Calculated properties

At the GGA-PBEsol level, AgTaCl6 (space group R-3) (-0.75% biaxial strain in the (0001) plane) (remark: without LO-TO splitting) shows an ω_max(Γ) of 373 cm-1.
At the HSE level, AuGaTe2 (space group No. 1) (remark: doubtful: it relaxed to a cell whose proportions differ from the given one's by over 8%) shows a directional harmonic mean hole mass ⟨1/mh*⟩⁻¹ of 0.712 m_0.
At the r²SCAN level, O8SbVY2 (space group No. 119) shows an E_form of -2.87 eV/atom.
At the PET-MAD-S 1.6 (machine-learned potential) level, Ca2AuN (space group R-3m) shows an E_form of -0.89 eV/atom.
According to BEEF-vdW, NbSi6TaTi (space group No. 3) has a volume per atom of 14.4 A^3/atom.
At the AM05 level, HfMg2O6Ti (space group No. 146) (remark: doubtful: it includes the strain energy of another functional's geometry) shows an E_form of -3.00 eV/atom.
According to r2SCAN0, CaKSb (space group No. 129) has a calculated VBM–CBM gap of 3.07 eV.
According to GGA-PBEsol, BrI3Nb2O2 (space group No. 1) (remark: doubtful: it includes the strain energy of another functional's geometry) has an E_form of -1.54 eV/atom.
At the HSE level, BaNa4Sb2 (space group No. 166) shows a volume per atom of 31.6 A^3/atom.
At the PET-OMat-S (machine-learned potential) level, GaV5 (space group No. 65) shows a volume per atom of 13.6 A^3/atom.
At the DD-RSH-CAM level, AlB2BaGaO7 (space group No. 146) (uniaxial [11-20] strain of +1.2%) shows a calculated VBM–CBM gap of 8.87 eV.
According to r²SCAN, Cu2GaMg (space group No. 123) has an E_form of -0.09 eV/atom.
At the HISS level, Al2In3Sb6Ti (space group No. 25) shows a volume per atom of 32.2 A^3/atom.
According to HSE, CuFeN (space group No. 129) has an average DOS within approximately ±0.2 eV of the Fermi level of 0.286 states/eV per atom, a spin polarization P close to the Fermi level of -28.48 % and a maximum local spin moment of 3.739 μB.
According to GGA-PBEsol, Mg3S5SeZn3 (space group No. 156) has an elastic stiffness coefficient c13 of 41.45 GPa, an elastic stiffness coefficient c33 of 114.5 GPa, an elastic stiffness coefficient c44 of 17.75 GPa, a Poisson's ratio (Hill) of 0.341, a longitudinal wave velocity of the polycrystalline aggregate of 5.373 km s⁻¹ and a polycrystalline shear wave velocity of 2.638 km s⁻¹.
According to r2SCAN+SOC, Al2LuSi2 (space group No. 164) (ε_biax = +1.6% in the (0001) plane, all other strains zero) has an average DOS within approximately ±0.2 eV of the Fermi level of 0.276 states/eV per atom, a strain energy per atom of 6.127 meV per atom and an average in-plane stress (tensile positive) of 3.065 GPa.